Calculated properties

## YPdCd4 (F-43m)
PBEsol results
calculated E_gap: 0.00 eV

## InAl2GaP3As (Amm2)
HSE06 results
calculated E_gap: 2.03 eV